Computed values

According to PBE+D3(BJ), an isolated sheet of Sb2SeTe2 (R3m) (1 layer) (remark: doubtful) has an ionization energy of 5.4 eV.

According to r²SCAN+D3(BJ), BiSbSe2Te (R3m) has a volume of 30 Å³ per atom.

According to GGA-PBEsol, V_Sn⁰ (next to 4 Ge) in SnGeSi (P3m1) (24-atom cell, from the pure elements) has an E_f of 2.1 eV.

At the GGA-PBEsol level, NbW4 (I4/mmm) shows a density of electronic states g(E) within roughly 0.4 eV on either side of the Fermi level of 0.412 states/eV per atom.

At the r²SCAN level, V_Ag⁰ in Li3Ag (Fm-3m) (32-atom cell) shows an average displacement of first-nearest-neighbor atoms away from the defect site of -0.040 Å and a largest displacement of a host atom of 0.179 Å.

According to GGA-PBEsol, ordered W0.5Mo0.5 (001) (Imma) (9.0 Å film) has an electron work function of 4.8 eV.

According to LDA, a (010)-oriented film of TiSi (about 10 Å thick, with Hf for the outermost Ti) has an electron work function of 3.7 eV.

At the GGA-PBEsol level, V_Pd⁰ in PdCu3 (P4/mmm) (under -2% of biaxial strain in the (001) plane, 32-atom cell) shows an average displacement of first-nearest-neighbor atoms away from the defect site of -0.055 Å and a largest displacement of a host atom of 0.087 Å.

According to SevenNet-0 (machine-learned potential), a neutral N vacancy (site 1 of 4) in GaAl3N4 (Cm) (under -2.25% of biaxial strain in the (001) plane ({10-11} on the underlying hexagonal axes), 32-atom cell, from the pure elements) has an E_f of 6.2 eV.

According to HSE06@PBE, Ca4PSbI2 (C2/m) has a calculated band gap of 1.8 eV.

According to GGA-PBEsol, Mg2HfSiAs4 (I-4) has a mass per unit volume of 4.541 g/cc, an average nearest-neighbor distance ⟨d_NN⟩ of 2.453 Å, a cell length a of 5.926 Å, a c of 11.55 Å, a mean Si–neighbor distance (4 nearest neighbors) of 2.357 Å and a mean Hf–neighbor distance (4 nearest neighbors) of 2.563 Å.

At the r²SCAN level, an isolated sheet of InGaSSe (P63mc) (1 layer) (remark: doubtful) shows an ionization energy of 6.1 eV.

At the HSE06@PBE level, an isolated sheet of Pb4SSe2Te (Cm) (2 layers) (remark: doubtful) shows an ionization energy of 4.6 eV.

According to GGA-PBEsol, Ag2InSn (P4/mmm) has a cell length a of 4.383 Å and a c of 4.238 Å.

At the GGA-PBEsol level, YTiGe (100) (P4/nmm) (4.0 Å film) shows an average nearest-neighbor distance ⟨d_NN⟩ of 2.684 Å, a slab thickness between the outermost nuclei of 2.109 Å and a shortest nearest-neighbor distance of 2.619 Å.

At the HSE06@PBE level, ordered InSe0.5S0.5 (Pmn21) shows a calculated band gap of 1.2 eV.

According to r²SCAN, Bi_Si (site 2 of 2) in Pd2Si (P31m) (1 in 9) has a cell length a of 6.590 Å, a c of 3.544 Å, an average distance from the dopant site to its 9 nearest neighbors of 2.679 Å and an atomic volume change ΔΩ/Ω_0 of 4.654 %.

According to GGA-PBE, In2AlSb3 (11-20) (P3m1) (4.5 Å film) has an ionization energy of 4.7 eV.

According to EAM (force field), Ti2CuAl (Pmmm) (remark: doubtful: it relaxed to a cell whose proportions differ from the given one's by over 8%) has a volume of 16 Å³ per atom.

At the PBE+D3(BJ) level, an isolated sheet of BiI3 (P-31m) (1 layer) shows a cleaving energy of 0.2 J/m^2.

According to r²SCAN, Sn4As3 (R-3m) (remark: doubtful) has a density of electronic states g(E) within roughly 0.2 eV on either side of the Fermi level of 0.293 states/eV per atom.

According to LDA, Pb_In in Y3In2N5 (R-3m) (1 in 6) (remark: doubtful: it includes the strain energy of another functional's geometry) has a substitutional energy of 2.1 eV.

At the rev-vdW-DF2 level, the (11-20) surface of hcp Ag (P63/mmc) (7.3 Å film) shows an electron work function of 4.6 eV. Experiment gives Ag (phase not stated) a work function of 4.3 eV (average of many determinations).

At the r²SCAN+D3(BJ) level, Cd substituting for Y in YSc4N5 (I4/mmm) (1 in 5) shows a density of electronic states g(E) within roughly 0.4 eV on either side of the Fermi level of 0.110 states/eV per atom.